When the RhPt3Sb8(0001) surface [R-3, #148] (7.4 Å slab) is calculated with DFT-PBEsol, the work function is 4.5 eV. When Ni on the Fe site (NiFe) (site 3 of 4) in Fe4Co [P-3m1, #164] (with 12.5% nickel) is calculated with r²SCAN+rVV10, the density of states within about 0.4 eV of the Fermi level is 0.982 states/eV per atom, the spin polarisation near the Fermi level is -73.38 %, the net spin moment of the cell is 23.86 μB and the largest spin moment on one atom is 2.828 μB. When iron(II) diphosphate [P21/c, #14] is calculated with TASK, the largest spin moment on one atom is 3.746 μB. When the MgScCu2(10-10) surface [P63/mmc, #194] (7.6 Å slab) is calculated with DFT-r2SCAN, the work function is 3.8 eV.